{"formula": "Mg4La2PtAg", "sg": "Amm2", "case": "(010) surface, 4.4 Å film", "xc": "GGA-PBEsol", "mean density of states in a window of roughly ±0.2 eV centred on E_F [states/eV per atom]": 0.794}
{"formula": "bixbyite diindium trioxide", "sg": "Ia-3", "case": "point defect Au_In (site 1 of 2), on 1 of 16 sublattice sites", "xc": "GGA-PBEsol", "net spin magnetisation per cell [μ_B]": 1.926, "largest local magnetic moment (spin contribution) [μ_B]": 0.806}
{"formula": "BaCaPb", "sg": "P4/nmm", "case": "(101) surface, 4.4 Å film", "xc": "r2SCAN+rVV10", "CBM depth below vacuum [eV]": 2.13}
{"formula": "Mg3Hf3Zr", "sg": "P63/m", "case": "neutral point defect v_Mg, cell size N_atoms = 28", "xc": "HSE06", "mean density of states in a window of roughly ±0.4 eV centred on E_F [states/eV per atom]": 0.675}
{"formula": "post-perovskite magnesium metagermanate", "case": "point defect Ru_Ge, on 1 of 6 sublattice sites", "xc": "LDA", "remark": "doubtful: differences from other cells or methods may come from unequal k-meshes, smearings or other settings", "largest local magnetic moment (spin contribution) [μ_B]": 1.276}
{"formula": "Zr2Ta2MoC5", "sg": "Imm2", "case": "point defect Ge_C (site 2 of 5), on 1 of 15 sublattice sites", "xc": "GGA-PBEsol", "remark": "doubtful: it relaxed to a cell whose proportions differ from the given one's by over 8%", "mean density of states in a window of roughly ±0.4 eV centred on E_F [states/eV per atom]": 0.319}
{"formula": "Zr3Ni4Bi2Sb2", "sg": "Fmm2", "xc": "r²SCAN", "lattice constant a [Å]": 8.655, "lattice parameter b [Å]": 8.655, "c [Å]": 12.21}
{"formula": "(110) Ta4WMo5 surface", "sg": "P4/mmm", "case": "9.0 Å thick film", "xc": "MACE-MPA-0 (machine-learned potential)", "surface energy γ [J m-2]": 2.82}